Computed values

According to v2-sregTM, CuZnGaO3 (space group P3m1) (on the lattice of CuZnAlO3) has a density of states within about 0.2 eV of the Fermi level of 0.695 states/eV per atom.